Q: What does PBE give for Nd<sub>2</sub>MnRu<sub>4</sub>C<sub>4</sub> (space group Pbam)?
A: The energy of formation is 0.23 eV per atom.

Task: estimate the PBEsol result for Pt<sub>3</sub>S<sub>2</sub>Se<sub>4</sub> (space group P3m1) (remark: doubtful: it includes the strain energy of another functional's geometry).
Answer: energy of formation -0.40 eV per atom

Task: estimate the PET-MAD-S 1.6 (machine-learned potential) result for ordered In<sub>0.375</sub>Al<sub>0.625</sub>As (space group P3m1).
Answer: energy of formation -0.49 eV per atom

Task: estimate the PBE result for CdPtF<sub>6</sub> (space group R-3).
Answer: energy of formation -1.86 eV per atom

Task: estimate the LAK result for In5P4As (space group I-4m2).
Answer: energy of formation -0.46 eV per atom

Task: estimate the PET-MAD-S 1.6 (machine-learned potential) result for In<sub>3</sub>Al<sub>2</sub>B<sub>3</sub>N<sub>8</sub> (space group Pmm2) (remark: doubtful: it includes the strain energy of another functional's geometry).
Answer: energy of formation -0.27 eV per atom

Q: What does PBE+D4 give for RbLiBi<sub>2</sub>O<sub>4</sub> (space group C2) (remark: doubtful: it relaxed to a cell whose proportions differ from the given one's by over 8%)?
A: The energy of formation is -1.31 eV per atom.

Task: estimate the r2SCAN result for TiNi<sub>2</sub>Al<sub>3</sub> (space group P-3m1) (remark: doubtful: it includes the strain energy of another functional's geometry).
Answer: energy of formation -0.30 eV per atom

Task: estimate the PET-OMat-S (machine-learned potential) result for Al<sub>2</sub>NP (space group P-6m2) (remark: doubtful: it includes the strain energy of another functional's geometry).
Answer: energy of formation 0.13 eV per atom

Q: What does PBEsol give for ordered Ta<sub>0.25</sub>Nb<sub>0.75</sub>P (space group Pmm2) (remark: doubtful: it includes the strain energy of another functional's geometry)?
A: The energy of formation is -1.08 eV per atom.

Q: What does PET-OMat-S (machine-learned potential) give for ZrNbCSi (space group R3m)?
A: The energy of formation is -0.58 eV per atom.

Q: What does rSCAN give for HgI (space group P63mc) (remark: doubtful: it includes the strain energy of another functional's geometry)?
A: The energy of formation is -0.11 eV per atom.
Experimentally, Hg2I2 (yellow, I4/mmm) has a formation enthalpy of -28.87 kcal/mol.

Task: estimate the MACE-MPA-0+D3(BJ) (machine-learned potential) result for CdZn2In2O6 (space group R3m).
Answer: energy of formation -1.54 eV per atom

Task: estimate the PET-MAD-S 1.6 (machine-learned potential) result for CdHgZn<sub>2</sub>S<sub>4</sub> (space group P3m1).
Answer: energy of formation -0.74 eV per atom

Q: What does PBE give for GeTi2O6 (space group C2) (remark: doubtful)?
A: The energy of formation is -2.55 eV per atom.

Q: What does r2SCAN+rVV10 give for Ti3Pd5 (space group P4/mmm) (remark: doubtful: it includes the strain energy of another functional's geometry)?
A: The energy of formation is -0.64 eV per atom.

Task: estimate the PBEsol result for WMo<sub>2</sub>C<sub>3</sub> (space group P-6m2) (remark: doubtful: it includes the strain energy of another functional's geometry).
Answer: energy of formation -0.23 eV per atom

Task: estimate the PBEsol result for Mo<sub>4</sub>PtNi<sub>3</sub> (space group P4/mmm).
Answer: energy of formation -0.09 eV per atom

Task: estimate the r2SCAN result for HgZnS2 (space group P3m1) (remark: doubtful: it includes the strain energy of another functional's geometry).
Answer: energy of formation -0.58 eV per atom

Q: What does PBEsol+D3(BJ) give for CsAg3S2 (space group C2/m)?
A: The energy of formation is -0.55 eV per atom.

Q: What does LDA give for Mg3Cd3Zn2S8 (space group C2/m) (remark: doubtful: it includes the strain energy of another functional's geometry)?
A: The energy of formation is -0.95 eV per atom.

Task: estimate the SCAN result for ordered Cd<sub>0.2</sub>Hg<sub>0.8</sub>Se (space group I-4m2) (remark: doubtful: it includes the strain energy of another functional's geometry).
Answer: energy of formation -0.28 eV per atom

Task: estimate the r2SCAN result for Sr<sub>2</sub>ZrTiO<sub>6</sub> (space group P4/mcc) (remark: doubtful: it includes the strain energy of another functional's geometry).
Answer: energy of formation -3.53 eV per atom

Task: estimate the TPSS result for Ru<sub>3</sub>Pd<sub>2</sub>Ge<sub>2</sub>Si<sub>3</sub> (space group Cmmm) (remark: doubtful: it includes the strain energy of another functional's geometry).
Answer: energy of formation -0.38 eV per atom